r2SCAN predicts that the (C_O + Si_Hf) complex in monoclinic HfO₂ (P2₁/c) (on the O site with 4 Hf neighbours at a mean 2.20 Å, net spin 1 μB at charge -1 and 0 μB at charge -2) (remark: one charge is never the lowest (negative U); the host also self-traps holes; such energies were too low in their lab check) has a vertical emission energy if radiative (hole capture at charge -2) of 1.64 eV and a vertical photoionization energy (hole release from charge -1) of 3.67 eV.

HISS predicts that Hᵢ in zinc-blende BAs (net spin 1 μB at charge 0 and 0 μB at charge -1, in a metastable form at charge 0) (remark: such values missed their lab check) has a vertical emission energy if radiative (electron capture at charge 0) of 0.82 eV, a vertical photoionization energy (electron release from charge -1) of 1.57 eV, a vertical emission energy if radiative (hole capture at charge -1) of 0.58 eV and a vertical photoionization energy (hole release from charge 0) of 1.33 eV.